the reaction Ru(acac)2(CO)2* → Ru(acac)2(CO)* + CO* on Ru(0001) precovered with 15.7 Zn per nm², 1.59 nm² cell, acac: acetylacetonate
functional: optB88-vdW//rev-vdW-DF2
remark: the same calculation in rev-vdW-DF2 missed its lab check on clean surfaces' barriers; it binds differently on the clean surface
transition-state energy relative to that on the clean surface, both referenced to the gas phase: 3.74 eV